Computed values

compound & symmetry & case & theory & remark & result \\
\hline
hydroxylated monoclinic HfO2(-111), with 2.3 terminal OH and 2.3 bridging OH per nm² & - & surface Hf atom (bonded to 6 O, and to O and C of the adsorbate; 1.6 Å below the adsorbate-free surface's top heavy atom) beside intact adsorbed CO2, coverage 0.76 per nm² & r2SCAN+rVV10 & at best metastable, as a reacted form is lower & distance from Hf to its nearest bonded O neighbour 1.99 angstrom; maximum Hf–O bond length 2.26 angstrom; interatomic distance of the Hf-O bond (substrate to adsorbate) 2.28 angstrom; interatomic distance of the Hf-C bond (substrate to adsorbate) 2.66 angstrom \\
molybdenum mononitride (MoN) & #62 & H at a vacancy trap on the Mo sublattice, H adjacent to 1 N, relative to the defect-free crystal and gas-phase H2, pure Mo as reservoir for the removed Mo & PBEsol on rescaled r2SCAN geometries & not checked against measurements; the defect's cell may have distorted, which slightly raises its energy & solution energy E_sol excluding zero-point energy 1.77 eV; energy of solution corrected for zero-point vibrations using r2SCAN frequencies 1.94 eV \\
monoclinic ZrO2(-111) hydroxylated to 4.5 bridged OH groups/nm² & - & surface O atom (bonded to 3 Zr, and to Hf of the adsorbate; 0.9 Å below the adsorbate-free surface's top heavy atom) beside the adsorbed product of the step O-H* + Hf(NMe2)4 → O-Hf(NMe2)3* + HNMe2, 0.75 nm⁻² coverage & r2SCAN on r2SCAN+rVV10 geometries & the product may have lower forms & ground-state partial charge on O from Bader analysis -1.36 e; Bader charge on core-ionised O, counting the hole's positive charge -0.84 e \\
HF-mediated Hf–O bond scission in the HfO2 model cluster Hf(OH)3-OHf(OH)3 in water & - & plus 3 explicit H2O, etchant conc. 1 M, route beginning with attachment of the incoming group to the metal & B3LYP-D4/C-PCM & this method missed its lab check; the metal has fewer neighbors than in many solids, so may react far more easily than its film; the metal may hold too few waters; ωB97M-V's barriers on metals are below measured ones; forms with a further bridge, which can be much lower, were left out & free-energy increase ΔG at 25 °C between the two states identified by ωB97M-V as setting the barrier 49.4 kJ mol⁻¹ \\
gallium(III) nitride (GaN) & - & nitrogen self-interstitial, charge +2, C1 but nearly Cs symmetry, local vibrational mode: the 3rd highest of 3, an asymmetric Ga-N-Ga stretch, in a phonon gap & r²SCAN & its lab check passed, but had no case like this & isotopic shift in harmonic frequency on replacing the defect's ¹⁴N with ¹⁵N -8.8 1/cm \\
magnesia (MgO) & - & calcium dopant on a magnesium site, neutral charge state, defect density 1×10²⁰ cm⁻³ & PBEsol (partly with r2SCAN force constants) + T-matrix and Boltzmann transport & the same calculation in r2SCAN missed its lab check & mean inverse phonon lifetime at 2 THz from defect-induced force-constant changes alone 0.084 ns⁻¹; mean inverse phonon lifetime at 3 THz from defect-induced force-constant changes alone 0.43 ns⁻¹; mean inverse phonon lifetime at 4 THz from defect-induced force-constant changes alone 1.5 ns⁻¹; mean inverse phonon lifetime at 6 THz from defect-induced force-constant changes alone 8.3 ns⁻¹; mean inverse phonon lifetime at 8 THz from defect-induced force-constant changes alone 40 ns⁻¹; mean inverse phonon lifetime at 12 THz from defect-induced force-constant changes alone 120 ns⁻¹ \\
amorphous indium zinc oxide with an atomic In:Zn ratio of 2:1 & - & Zn atom (bonded to 4 O at 1.90 to 2.14 Å), defect-free, melt-quenched sample 1 & r2SCAN with semicore states & such values missed their lab check; a learned potential made the glass & C_Q(⁶⁷Zn) -26.0 MHz \\
amorphous-phase InGaZnO4 & - & H atom (neighbours Ga at 1.58 Å (which has 3 O); nearest O at 2.75 and 2.78 Å) at an O vacancy holding one H (charge +1; as H on metal; the missing O was bonded to 1 In and 3 Ga; nearest metals Ga at 2.0 Å, Ga at 2.3 Å, Ga at 2.4 Å, In at 2.5 Å and Ga at 3.7 Å) & r²SCAN & such values missed their lab check, which had only other elements; a learned potential made the glass & ²H C_Q 0.076 MHz; quadrupolar asymmetry 0.07 \\
the gas-phase oxidative addition Mo(CH2CHCH2)Cp(CO) + SiH2Cl2 → Mo(CH2CHCH2)(SiH2Cl)CpCl(CO) & - & - & ωB97X-D3(BJ) & - & Hirshfeld charge of the molybdenum atom in the product 0.39 e \\
amorphous In-Ga oxide (In:Ga = 2:1) & - & O atom (bonded to 3 In and 1 Ga at 1.95 to 2.40 Å), defect-free, quenched sample 1 & LAK on r2SCAN geometries & such values missed their lab check; a learned potential made the glass; the sign means little, as η is near 1 & NQCC C_Q for ¹⁷O -2.67 MHz \\
α-cristobalite SiO2(101) with 4.9 single silanols per nm² & - & etch step (*O)3Si(OCH3) + HF(g) → (*O)3SiF + CH3OH(g) (HF replacing OCH3), 1.63 nm² cell & rev-vdW-DF2//r2SCAN+rVV10 & not checked against measurements & initial-state adsorption energy E_ad (negative for binding) -0.69 eV; ΣE(isolated products) − ΣE(isolated reactants) -0.23 eV; final-state energy relative to the separated reactants (products still adsorbed) -0.83 eV; desorption energy E_des of the volatile product 0.60 eV \\
amorphous Ta2O5 with 4.7 OH per nm², carrying the product of O-H* + MoO2Cl2 → O-MoO2Cl* + HCl & - & reaction MoO2Cl* + H2 → MoHO2* + HCl, 1.27 nm² slab cell, gas phase at 10 Pa & transition-state theory on rev-vdW-DF2//r2SCAN+rVV10 & not checked against measurements; one patch of a glass that a learned potential made; the precursor's own reaction is doubtful; the reference surface relaxed to a lower form; the slab has a lower form & Arrhenius activation energy of the reaction from the adsorbed state at 250 °C 1.38 eV; log10 of the surface reaction rate constant relative to the adsorbed state, k in s⁻¹, T = 250 °C -3.2; log10 of the back-reaction rate constant in s⁻¹ at 250 °C 9.7; E_a,des of the gaseous product at 250 °C (Arrhenius) 0.30 eV; log10 of the desorption rate constant of the gaseous product in s⁻¹ at 250 °C 12.2; log10 of the reaction probability per surface collision at 250 °C -16.2 \\
TiAlN2 & #141 & H at a vacancy trap on the Ti sublattice, H-N coordination number 1, one Al leaves its site to form the antisite Al_Ti & r²SCAN & - & minimum H-N distance 1.03 angstrom; H offset from the closest perfect-lattice Al position (a vacancy) 0.98 angstrom \\
Mg(EtCp)2 adsorbed on hydroxylated α-Al2O3(0001), with 15.3 bridging OH per nm² & - & associative (non-dissociative) adsorption at 0.73 nm⁻² & r2SCAN+rVV10 & partly dissociated, with a bond stretched by over 18% & shortest Mg_ads–O_surf bond distance 2.04 angstrom; largest change in Mg-C bond length on adsorption 1.831 angstrom; largest adsorption-induced change in C-C bond length 0.021 angstrom \\
the aqueous cleavage of the Si-Si bond of Si(OH)2F-SiH3 (a cluster model of silicon) by OH⁻ & - & 3 further explicit waters, etchant at 1 mol/L, associative path & ωB97M-V/C-PCM//B3LYP-D4 & this method missed its lab check; the change with temperature is unreliable & log10 of the pseudo-first-order Eyring rate constant per bond in s⁻¹ at 80 °C and 1 mol/L etchant 7.0 \\
reaction Ir(MeCp)(chd)* → Ir(cyclo[C(CH2)CHCHCHCH])(chd)* + H* on Ir(111) precovered with 1.2 (MeCp) per nm² & - & 1.61 nm² cell, chd: 1,3-cyclohexadiene & harmonic transition-state theory on rev-vdW-DF2 & this method missed its lab check on clean surfaces' barriers; may be too fast, as any rise to the separated fragments isn't counted & decadic logarithm of the forward rate coefficient in s⁻¹ at 200 °C 6.1; decadic logarithm of the forward rate coefficient in s⁻¹ at 300 °C 7.2; decadic logarithm of the forward rate coefficient in s⁻¹ at 400 °C 8.0 \\